First-principles data

Task: estimate the DFT (PBEsol) result for orthorhombic TiLaNO2 (No. 24).
Answer: lattice parameter a 5.578 Å, lattice parameter b 5.605 Å, length of lattice vector c 7.726 Å, density 6.401 g/cm3 and average nearest-neighbor distance 2.067 Å

Task: estimate the rev-vdW-DF2 result for trigonal Ge2SbGaTe5 (No. 156) (-0.8% (0001) biaxial strain).
Answer: lattice parameter a 4.161 Å, length of lattice vector c 16.92 Å, density 6.380 g/cm3, average nearest-neighbor distance 2.920 Å, minimum first-shell distance around Te 2.772 Å and maximum distance from Te to its first-shell neighbors 3.178 Å

Q: What does DFT (PBE) give for hexagonal Fe12Tb2P7 (No. 174)?
A: The lattice parameter a is 8.958 Å and the length of lattice vector c is 3.647 Å.

Q: What does DFT (PBEsol) give for trigonal ZnCdMgO3 (No. 156) (+1% (0001) biaxial strain)?
A: The lattice parameter a is 3.377 Å, the length of lattice vector c is 16.16 Å, the density is 5.206 g/cm3, the average nearest-neighbor distance is 2.016 Å, the minimum first-shell distance around Mg is 1.967 Å and the maximum distance from Mg to its first-shell neighbors is 2.026 Å.

Task: estimate the DFT (PBEsol) result for orthorhombic Ti3NbO8 (No. 71).
Answer: lattice parameter a 5.929 Å, lattice parameter b 6.559 Å, length of lattice vector c 6.607 Å, density 4.712 g/cm3, average nearest-neighbor distance 1.964 Å and minimum first-shell distance around Ti 1.945 Å

Q: What does PBE+U give for monoclinic Pd4GdAs6 (No. 15)?
A: The lattice parameter a is 8.575 Å, the lattice parameter b is 8.519 Å, the length of lattice vector c is 12.04 Å and the angle between the a and c axes of the conventional cell is 90.60 degrees.

Task: estimate the DFT (LDA) result for orthorhombic Sn8AuNi (No. 21) (-1% (001) biaxial strain).
Answer: lattice parameter a 6.273 Å, lattice parameter b 11.22 Å, length of lattice vector c 6.402 Å, density 8.880 g/cm3, average nearest-neighbor distance 2.679 Å and minimum first-shell distance around Ni 2.655 Å

Task: estimate the DFT (r2SCAN) result for FeB-type YPt (Pnma).
Answer: lattice parameter a 7.067 Å, lattice parameter b 4.493 Å, length of lattice vector c 5.564 Å, density 10.68 g/cm3, average nearest-neighbor distance 2.882 Å and minimum first-shell distance around Pt 2.882 Å

Q: What does DFT (PBE) give for tetragonal CaMnAsBi (No. 139) (+4.5% (001) biaxial strain)?
A: The lattice parameter a is 4.530 Å, the length of lattice vector c is 20.18 Å, the density is 6.076 g/cm3, the average nearest-neighbor distance is 2.932 Å, the minimum first-shell distance around Ca is 3.353 Å and the maximum distance from Ca to its first-shell neighbors is 3.429 Å.

Q: What does PBE+U give for orthorhombic TiCo2O5 (No. 63)?
A: The lattice parameter a is 3.756 Å, the lattice parameter b is 9.306 Å and the length of lattice vector c is 9.479 Å.

Task: estimate the DFT (PBEsol) result for orthorhombic Ti2LaKO6 (No. 38) ([100] axis strained uniaxially by +3%).
Answer: lattice parameter a 8.039 Å, lattice parameter b 5.450 Å, length of lattice vector c 5.450 Å, density 5.143 g/cm3, average nearest-neighbor distance 2.105 Å and minimum first-shell distance around Ti 1.940 Å

Q: What does rev-vdW-DF2 give for rhombohedral Mn2P2S3Se3 (No. 146) (+2% (0001) biaxial strain)?
A: The lattice parameter a is 6.299 Å, the length of lattice vector c is 19.19 Å, the density is 3.815 g/cm3, the average nearest-neighbor distance is 2.237 Å, the minimum first-shell distance around P is 2.066 Å and the maximum distance from P to its first-shell neighbors is 2.227 Å.